When RbAg2SbCl6 (No. 146) is calculated with r2SCAN+rVV10, the electron effective mass mn* (density of states) is 2.3 m0, the Nc at 300 K is 8.5e+19 cm^-3, the gap to the next-higher conduction band is 0.27 eV, the hole effective mass mh* is 1.8 m0, the valence-band density-of-states effective mass is 7.2 m0 and the valence-band effective DOS at 300 K is 4.9e+20 cm^-3. We ran r2SCAN+rVV10 on C26H22CuN4O10 (No. 2) and found that its electron effective mass mn* (density of states) is 12 m0, its Nc at 300 K is 1e+21 cm^-3, its ΔE to next CB (same spin) is 0.09 eV, its energy distance to the bottom of the conduction band of opposite spin is 0.00 eV, its hole effective mass mh* is 32 m0 and its valence-band density-of-states effective mass is 6.8 m0. When K4U3Si4O17 (No. 12) is calculated with r2SCAN+U, the electron effective mass mn* (density of states) is 18 m0, the Nc at 300 K is 2e+21 cm^-3, the ΔE to next CB (same spin) is 0.00 eV, the valence-band density-of-states effective mass is 17 m0, the valence-band effective DOS at 300 K is 1.8e+21 cm^-3 and the E(VB) − E(VB−1) in the spin channel of the valence-band maximum is 0.31 eV. When BaMg(SeO4)2 (No. 148) is calculated with r²SCAN, the electron effective mass mn* (density of states) is 0.56 m0, the Nc at 300 K is 1e+19 cm^-3, the gap to the next-higher conduction band is 1.11 eV, the hole effective mass mh* is 5.6 m0, the valence-band density-of-states effective mass is 9.3 m0 and the valence-band effective DOS at 300 K is 7.1e+20 cm^-3. When Ba4ZnPu3O12 (P-1) is calculated with r²SCAN, the electron effective mass mn* (density of states) is 25 m0, the Nc at 300 K is 3.1e+21 cm^-3, the ΔE to next CB (same spin) is 0.00 eV, the valence-band density-of-states effective mass is 21 m0, the valence-band effective DOS at 300 K is 2.4e+21 cm^-3 and the E(VB) − E(VB−1) in the spin channel of the valence-band maximum is 0.00 eV. We ran r2SCAN+U on RaVSi2O7 (I4/mmm) and found that its electron effective mass mn* (density of states) is 25 m0, its Nc at 300 K is 3.2e+21 cm^-3, its ΔE to next CB (same spin) is 0.00 eV, its hole effective mass mh* is 10 m0, its valence-band density-of-states effective mass is 8.5 m0 and its valence-band effective DOS at 300 K is 6.2e+20 cm^-3. We ran r2SCAN+U on Dy2NiMnO6 double perovskite and found that its electron effective mass mn* (density of states) is 2.8 m0, its Nc at 300 K is 1.2e+20 cm^-3, its ΔE to next CB (same spin) is 0.00 eV, its energy distance to the bottom of the conduction band of opposite spin is 0.81 eV, its hole effective mass mh* is 2.2 m0 and its valence-band density-of-states effective mass is 1.9 m0. We ran r2SCAN+rVV10 on C14H6Cl2F4N6 (No. 14) and found that its electron effective mass mn* (density of states) is 12 m0, its Nc at 300 K is 1e+21 cm^-3, its gap to the next-higher conduction band is 0.00 eV, its hole effective mass mh* is 2.2 m0, its valence-band density-of-states effective mass is 4.9 m0 and its valence-band effective DOS at 300 K is 2.8e+20 cm^-3.